Calculated properties

Task: estimate the GGA-PBE result for zinc replacing indium (site 6 of 6) in In6P5Sb in Pm (1 in 12).
Answer: substitutional energy 0.32 eV

Task: estimate the MACE-MPA-0 (machine-learned potential) result for scandium replacing molybdenum in Al5CoMoTi in P4/mmm (1 in 4).
Answer: substitutional energy -0.64 eV

Task: estimate the r²SCAN result for lead replacing tin (next to 6 Au) in Sn2CuAu in P-6m2 (1 in 16).
Answer: substitutional energy 0.13 eV

Q: What does r²SCAN+rVV10 give for arsenic replacing sulfur (site 2 of 2) in In2SeS in Pm (1 in 8) (remark: doubtful: it includes the strain energy of another functional's geometry)?
A: The substitutional energy is 1.86 eV.

Q: What does PET-OMat-S (machine-learned potential) give for Mg substituting for Sn in SnSi3Ge4 in P-43m (1 in 4)?
A: The substitutional energy is 0.98 eV.

Q: What does MACE-MPA-0 (machine-learned potential) give for aluminum replacing carbon in MoCSi in I4mm (1 in 9)?
A: The substitutional energy is -1.25 eV.

Task: estimate the SevenNet-l3i5 (machine-learned potential) result for germanium replacing antimony in Sb2Se2Te in R-3m (under +3% of biaxial strain in the (0001) plane (on the ordered crystal's own axes), 1 in 14) (remark: doubtful: it includes the strain energy of another functional's geometry).
Answer: substitutional energy 0.11 eV

Q: What does PET-OMat-S (machine-learned potential) give for lead replacing lithium in ilmenite-type lithium niobate in R-3 (1 in 8)?
A: The substitutional energy is 2.87 eV.

Q: What does GGA-PBEsol give for phosphorus replacing carbon in Si3C in R-3m (1 in 8)?
A: The substitutional energy is -0.55 eV.

Q: What does r²SCAN give for gallium replacing aluminum in beta-NiAl (1 in 16)?
A: The substitutional energy is 0.63 eV.

Task: estimate the GGA-PBE result for gallium replacing magnesium in CdMgSc6C2 in Fm-3m (1 in 4) (remark: doubtful: it includes the strain energy of another functional's geometry).
Answer: substitutional energy -1.92 eV

Q: What does GGA-PBE give for molybdenum replacing tantalum in tantalum pentoxide in Cmmm (1 in 8)?
A: The substitutional energy is 3.54 eV.

Task: estimate the PET-MAD-S 1.6 (machine-learned potential) result for Zn substituting for Ga in InGa in Pm-3m (1 in 16).
Answer: substitutional energy 0.07 eV

Task: estimate the MACE-MPA-0 (machine-learned potential) result for lutetium replacing ytterbium in alpha-ytterbium dihydride (1 in 16).
Answer: substitutional energy -0.05 eV

Task: estimate the r²SCAN+D3(BJ) result for Cl substituting for Se (next to 3 Hf) in HfSnSe4 in P-3m1 (1 in 16).
Answer: substitutional energy -0.34 eV

Q: What does LDA give for vanadium replacing niobium in NbSi3C4 in P3m1 (1 in 4) (remark: doubtful: it includes the strain energy of another functional's geometry)?
A: The substitutional energy is -0.32 eV.

Q: What does GGA-PBE give for Hg substituting for Li in Li4SrS2Br2 in P4/mmm (1 in 16)?
A: The substitutional energy is 2.76 eV.

Q: What does GGA-PBEsol give for manganese replacing titanium in C54 titanium disilicide (1 in 12)?
A: The substitutional energy is 1.02 eV.

Task: estimate the PET-OMAD-S (machine-learned potential) result for lead replacing indium (site 2 of 2) in In2BiSbTe6 in Cm (1 in 6) (remark: doubtful: it includes the strain energy of another functional's geometry).
Answer: substitutional energy 0.21 eV

Q: What does MACE-MPA-0 (machine-learned potential) give for tungsten replacing tantalum in Ti3TaSi4 in Pmmm (1 in 4)?
A: The substitutional energy is 0.70 eV.

Q: What does GGA-PBEsol give for Hg substituting for Al (site 1 of 2) in Li9Al4 in P-1 (1 in 8)?
A: The substitutional energy is -0.57 eV.

Task: estimate the PBE+D3(BJ) result for As substituting for Se in MoTaS3Se in P3m1 (1 in 4).
Answer: substitutional energy 1.52 eV

Q: What does r²SCAN+D3(BJ)-ATM give for tellurium replacing selenium (next to 2 Nb and 1 W) in WNbS3Se in P1 (1 in 4) (remark: doubtful: it includes the strain energy of another functional's geometry)?
A: The substitutional energy is 0.92 eV.

Q: What does r²SCAN give for selenium replacing nitrogen (next to 6 W) in W2Ta2CN3 in P3m1 (1 in 12)?
A: The substitutional energy is 4.85 eV.